{"formula": "AlLuO3", "sg": "P3m1", "xc": "PBE", "mean atomic volume [Å3/atom]": 12.2}